Calculated properties

rSCAN run on Ca3PClIBr in No. 47 (remark: doubtful: it includes the strain energy of another functional's geometry) finished: ΔE_mix vs. P4/mmm Ca3PClBr2 and P4/mmm Ca3PClI2 = 3.386 meV/atom